Calculated properties

scalar-relativistic r2SCAN gives a neutral Rb atom interacting with a neutral Pd atom in vacuum (Φ = V/V_C, with V_C the bare-nucleus Coulomb repulsion, lowest electronic state found) (remark: not checked against measurements) a screening function at r = 0.7 Å of 0.0240, a screening function at r = 0.8 Å of 0.0168, a screening function at r = 0.9 Å of 0.0115, a screening function at r = 1 Å of 0.00779, a screening function at r = 1.1 Å of 0.00532 and a screening function at r = 1.2 Å of 0.00365.
scalar-relativistic r2SCAN predicts that a neutral K atom interacting with a neutral Rh atom in vacuum (Φ = V/V_C, with V_C the bare-nucleus Coulomb repulsion, lowest electronic state found) (remark: not checked against measurements) has a screening function at r = 1.2 Å of 0.00425, a screening function at r = 1.3 Å of 0.00286, a screening function at r = 1.4 Å of 0.00187, a screening function at r = 1.5 Å of 0.00116, a screening function at r = 1.6 Å of 0.000674 and a screening function at r = 1.8 Å of 0.000149.
scalar-relativistic r2SCAN predicts that an isolated pair of neutral Kr and Re atoms (lowest electronic state found, the interaction energy over the bare nuclei's repulsion) (remark: not checked against measurements; lacks spin-orbit coupling, which matters here) has a screening function at r = 1.1 Å of 0.00408, a screening function at r = 1.2 Å of 0.00290, a screening function at r = 1.3 Å of 0.00209, a screening function at r = 1.4 Å of 0.00149, a screening function at r = 1.5 Å of 0.00107 and a screening function at r = 1.6 Å of 0.000769.
scalar-relativistic r2SCAN predicts that a neutral Se atom interacting with a neutral Xe atom in vacuum (Φ = V/V_C, with V_C the bare-nucleus Coulomb repulsion, lowest electronic state found) (remark: not checked against measurements) has a screening function at r = 3.5 Å of -1.68e-06.
scalar-relativistic r2SCAN predicts that a neutral C atom interacting with a neutral Kr atom in vacuum (Φ = V/V_C, with V_C the bare-nucleus Coulomb repulsion, lowest electronic state found) (remark: not checked against measurements) has a screening function at r = 0.125 Å of 0.409, a screening function at r = 0.15 Å of 0.354, a screening function at r = 0.2 Å of 0.272, a screening function at r = 0.25 Å of 0.218, a screening function at r = 0.3 Å of 0.179 and a screening function at r = 0.35 Å of 0.145.
scalar-relativistic r2SCAN gives an isolated pair of neutral Ge and In atoms (lowest electronic state found, the interaction energy over the bare nuclei's repulsion) (remark: not checked against measurements) a screening function at r = 2.4 Å of -0.000231.
scalar-relativistic r2SCAN predicts that a neutral Ar atom interacting with a neutral W atom in vacuum (Φ = V/V_C, with V_C the bare-nucleus Coulomb repulsion, lowest electronic state found) (remark: not checked against measurements; lacks spin-orbit coupling, which matters here) has a screening function at r = 1.6 Å of 0.00106, a screening function at r = 1.8 Å of 0.000549, a screening function at r = 2 Å of 0.000308, a screening function at r = 2.2 Å of 0.000174, a screening function at r = 2.4 Å of 9.52e-05 and a screening function at r = 2.6 Å of 5.27e-05.
scalar-relativistic r2SCAN predicts that a neutral Al atom interacting with a neutral Os atom in vacuum (Φ = V/V_C, with V_C the bare-nucleus Coulomb repulsion, lowest electronic state found) (remark: not checked against measurements) has a screening function at r = 0.25 Å of 0.163, a screening function at r = 0.3 Å of 0.125, a screening function at r = 0.35 Å of 0.0975, a screening function at r = 0.4 Å of 0.0776, a screening function at r = 0.45 Å of 0.0622 and a screening function at r = 0.5 Å of 0.0500.
scalar-relativistic r2SCAN predicts that an isolated pair of neutral Be and Ba atoms (lowest electronic state found, the interaction energy over the bare nuclei's repulsion) (remark: not checked against measurements) has a screening function at r = 1.5 Å of 0.00432, a screening function at r = 1.6 Å of 0.00326, a screening function at r = 1.8 Å of 0.00187, a screening function at r = 2 Å of 0.000949, a screening function at r = 2.2 Å of 0.000337 and a screening function at r = 2.4 Å of -2.43e-05.
scalar-relativistic r2SCAN gives an isolated pair of neutral S and Zr atoms (lowest electronic state found, the interaction energy over the bare nuclei's repulsion) (remark: not checked against measurements; r2SCAN's free Zr atom has a configuration that isn't the lowest in CCSD(T)) a screening function at r = 0.9 Å of 0.0177, a screening function at r = 1 Å of 0.0126, a screening function at r = 1.1 Å of 0.00887, a screening function at r = 1.2 Å of 0.00618, a screening function at r = 1.3 Å of 0.00425 and a screening function at r = 1.4 Å of 0.00277.
scalar-relativistic r2SCAN predicts that an isolated pair of neutral Rb and Re atoms (lowest electronic state found, the interaction energy over the bare nuclei's repulsion) (remark: not checked against measurements; lacks spin-orbit coupling, which matters here) has a screening function at r = 1.8 Å of 0.000352, a screening function at r = 2 Å of 0.000191, a screening function at r = 2.2 Å of 0.000101, a screening function at r = 2.4 Å of 4.43e-05, a screening function at r = 2.6 Å of 6.6e-06 and a screening function at r = 2.8 Å of -1.79e-05.
scalar-relativistic r2SCAN predicts that a neutral Ga atom interacting with a neutral As atom in vacuum (Φ = V/V_C, with V_C the bare-nucleus Coulomb repulsion, lowest electronic state found) (remark: not checked against measurements) has a screening function at r = 1.2 Å of 0.00323, a screening function at r = 1.3 Å of 0.00218, a screening function at r = 1.4 Å of 0.00144, a screening function at r = 1.5 Å of 0.000910, a screening function at r = 1.6 Å of 0.000528 and a screening function at r = 1.8 Å of 7.54e-05.
scalar-relativistic r2SCAN predicts that a neutral Ge atom interacting with a neutral Au atom in vacuum (Φ = V/V_C, with V_C the bare-nucleus Coulomb repulsion, lowest electronic state found) (remark: not checked against measurements) has a screening function at r = 0.8 Å of 0.0116, a screening function at r = 0.9 Å of 0.00804, a screening function at r = 1 Å of 0.00560, a screening function at r = 1.1 Å of 0.00384, a screening function at r = 1.2 Å of 0.00260 and a screening function at r = 1.3 Å of 0.00173.
scalar-relativistic r2SCAN predicts that a neutral Sc atom interacting with a neutral Se atom in vacuum (Φ = V/V_C, with V_C the bare-nucleus Coulomb repulsion, lowest electronic state found) (remark: not checked against measurements) has a screening function at r = 0.6 Å of 0.0410, a screening function at r = 0.7 Å of 0.0292, a screening function at r = 0.8 Å of 0.0214, a screening function at r = 0.9 Å of 0.0157, a screening function at r = 1 Å of 0.0112 and a screening function at r = 1.1 Å of 0.00795.
scalar-relativistic r2SCAN predicts that a neutral Fe atom interacting with a neutral Bi atom in vacuum (Φ = V/V_C, with V_C the bare-nucleus Coulomb repulsion, lowest electronic state found) (remark: not checked against measurements; lacks spin-orbit coupling, which matters here) has a screening function at r = 1.6 Å of 0.000727, a screening function at r = 1.8 Å of 0.000270, a screening function at r = 2 Å of 3.53e-05, a screening function at r = 2.2 Å of -8.1e-05 and a screening function at r = 2.4 Å of -0.000125.
scalar-relativistic r2SCAN gives a neutral Co atom interacting with a neutral In atom in vacuum (Φ = V/V_C, with V_C the bare-nucleus Coulomb repulsion, lowest electronic state found) (remark: not checked against measurements) a screening function at r = 0.3 Å of 0.132, a screening function at r = 0.35 Å of 0.103, a screening function at r = 0.4 Å of 0.0822, a screening function at r = 0.45 Å of 0.0667, a screening function at r = 0.5 Å of 0.0539 and a screening function at r = 0.6 Å of 0.0340.
scalar-relativistic r2SCAN predicts that the isolated neutral Cl–Cl diatomic system (Φ = V/V_C, with V_C the bare-nucleus Coulomb repulsion, lowest electronic state found) (remark: not checked against measurements) has a screening function at r = 0.15 Å of 0.370, a screening function at r = 0.2 Å of 0.283, a screening function at r = 0.25 Å of 0.224, a screening function at r = 0.3 Å of 0.185, a screening function at r = 0.35 Å of 0.153 and a screening function at r = 0.4 Å of 0.124.
scalar-relativistic r2SCAN predicts that an isolated pair of neutral Ne and Zn atoms (lowest electronic state found, the interaction energy over the bare nuclei's repulsion) (remark: not checked against measurements) has a screening function at r = 0.45 Å of 0.0841, a screening function at r = 0.5 Å of 0.0683, a screening function at r = 0.6 Å of 0.0468, a screening function at r = 0.7 Å of 0.0332, a screening function at r = 0.8 Å of 0.0238 and a screening function at r = 0.9 Å of 0.0164.
scalar-relativistic r2SCAN gives a neutral Na atom interacting with a neutral Fe atom in vacuum (Φ = V/V_C, with V_C the bare-nucleus Coulomb repulsion, lowest electronic state found) (remark: not checked against measurements) a screening function at r = 1.6 Å of 0.00147, a screening function at r = 1.8 Å of 0.000633, a screening function at r = 2 Å of 0.000128, a screening function at r = 2.2 Å of -0.000186 and a screening function at r = 2.4 Å of -0.000366.
scalar-relativistic r2SCAN predicts that a neutral Rh atom interacting with a neutral Hf atom in vacuum (Φ = V/V_C, with V_C the bare-nucleus Coulomb repulsion, lowest electronic state found) (remark: not checked against measurements) has a screening function at r = 0.8 Å of 0.0106, a screening function at r = 0.9 Å of 0.00698 and a screening function at r = 1 Å of 0.00458.
scalar-relativistic r2SCAN gives an isolated pair of neutral Zn and Y atoms (lowest electronic state found, the interaction energy over the bare nuclei's repulsion) (remark: not checked against measurements) a screening function at r = 0.25 Å of 0.175, a screening function at r = 0.3 Å of 0.135, a screening function at r = 0.35 Å of 0.106, a screening function at r = 0.4 Å of 0.0844, a screening function at r = 0.45 Å of 0.0676 and a screening function at r = 0.5 Å of 0.0550.
scalar-relativistic r2SCAN predicts that a neutral O atom interacting with a neutral Mg atom in vacuum (Φ = V/V_C, with V_C the bare-nucleus Coulomb repulsion, lowest electronic state found) (remark: not checked against measurements) has a screening function at r = 0.3 Å of 0.222, a screening function at r = 0.35 Å of 0.178, a screening function at r = 0.4 Å of 0.143, a screening function at r = 0.45 Å of 0.115, a screening function at r = 0.5 Å of 0.0936 and a screening function at r = 0.6 Å of 0.0632.
scalar-relativistic r2SCAN gives an isolated pair of neutral Ru and Rh atoms (lowest electronic state found, the interaction energy over the bare nuclei's repulsion) (remark: not checked against measurements) a screening function at r = 0.3 Å of 0.122, a screening function at r = 0.35 Å of 0.0976, a screening function at r = 0.4 Å of 0.0768, a screening function at r = 0.45 Å of 0.0612, a screening function at r = 0.5 Å of 0.0498 and a screening function at r = 0.6 Å of 0.0341.
scalar-relativistic r2SCAN predicts that a neutral Ga atom interacting with a neutral Bi atom in vacuum (Φ = V/V_C, with V_C the bare-nucleus Coulomb repulsion, lowest electronic state found) (remark: not checked against measurements) has a screening function at r = 0.35 Å of 0.0843, a screening function at r = 0.4 Å of 0.0665, a screening function at r = 0.45 Å of 0.0530, a screening function at r = 0.5 Å of 0.0421, a screening function at r = 0.6 Å of 0.0268 and a screening function at r = 0.7 Å of 0.0179.
scalar-relativistic r2SCAN predicts that an isolated pair of neutral Cu and As atoms (lowest electronic state found, the interaction energy over the bare nuclei's repulsion) (remark: not checked against measurements) has a screening function at r = 0.25 Å of 0.178, a screening function at r = 0.3 Å of 0.140, a screening function at r = 0.35 Å of 0.109, a screening function at r = 0.4 Å of 0.0846, a screening function at r = 0.45 Å of 0.0672 and a screening function at r = 0.5 Å of 0.0545.
scalar-relativistic r2SCAN gives a neutral O atom interacting with a neutral Ge atom in vacuum (Φ = V/V_C, with V_C the bare-nucleus Coulomb repulsion, lowest electronic state found) (remark: not checked against measurements) a screening function at r = 1 Å of 0.00835, a screening function at r = 1.1 Å of 0.00410, a screening function at r = 1.2 Å of 0.00120, a screening function at r = 1.3 Å of -0.000706 and a screening function at r = 1.4 Å of -0.00191.
scalar-relativistic r2SCAN gives a neutral Li atom interacting with a neutral Ne atom in vacuum (Φ = V/V_C, with V_C the bare-nucleus Coulomb repulsion, lowest electronic state found) (remark: not checked against measurements) a screening function at r = 0.6 Å of 0.0993, a screening function at r = 0.7 Å of 0.0713, a screening function at r = 0.8 Å of 0.0491, a screening function at r = 0.9 Å of 0.0331, a screening function at r = 1 Å of 0.0220 and a screening function at r = 1.1 Å of 0.0145.
scalar-relativistic r2SCAN predicts that a neutral Ca atom interacting with a neutral Fe atom in vacuum (Φ = V/V_C, with V_C the bare-nucleus Coulomb repulsion, lowest electronic state found) (remark: not checked against measurements) has a screening function at r = 0.5 Å of 0.0661, a screening function at r = 0.6 Å of 0.0425, a screening function at r = 0.7 Å of 0.0267, a screening function at r = 0.8 Å of 0.0173, a screening function at r = 0.9 Å of 0.0115 and a screening function at r = 1 Å of 0.00782.
scalar-relativistic r2SCAN predicts that a neutral He atom interacting with a neutral Ge atom in vacuum (Φ = V/V_C, with V_C the bare-nucleus Coulomb repulsion, lowest electronic state found) (remark: not checked against measurements) has a screening function at r = 0.07 Å of 0.593, a screening function at r = 0.1 Å of 0.497, a screening function at r = 0.125 Å of 0.434, a screening function at r = 0.15 Å of 0.380, a screening function at r = 0.2 Å of 0.291 and a screening function at r = 0.25 Å of 0.223.
scalar-relativistic r2SCAN predicts that a neutral Si atom interacting with a neutral Cd atom in vacuum (Φ = V/V_C, with V_C the bare-nucleus Coulomb repulsion, lowest electronic state found) (remark: not checked against measurements) has a screening function at r = 1.8 Å of 0.000554, a screening function at r = 2 Å of 0.000108, a screening function at r = 2.2 Å of -0.000124 and a screening function at r = 2.4 Å of -0.000226.
scalar-relativistic r2SCAN gives an isolated pair of neutral Ge and Pd atoms (lowest electronic state found, the interaction energy over the bare nuclei's repulsion) (remark: not checked against measurements) a screening function at r = 0.3 Å of 0.130, a screening function at r = 0.35 Å of 0.101, a screening function at r = 0.4 Å of 0.0805, a screening function at r = 0.45 Å of 0.0654, a screening function at r = 0.5 Å of 0.0519 and a screening function at r = 0.6 Å of 0.0330.
scalar-relativistic r2SCAN gives a neutral Co atom interacting with a neutral Ba atom in vacuum (Φ = V/V_C, with V_C the bare-nucleus Coulomb repulsion, lowest electronic state found) (remark: not checked against measurements; r2SCAN's free Co atom has a configuration that isn't the lowest in CCSD(T)) a screening function at r = 1 Å of 0.00657, a screening function at r = 1.1 Å of 0.00434, a screening function at r = 1.2 Å of 0.00286, a screening function at r = 1.3 Å of 0.00185, a screening function at r = 1.4 Å of 0.00116 and a screening function at r = 1.5 Å of 0.000674.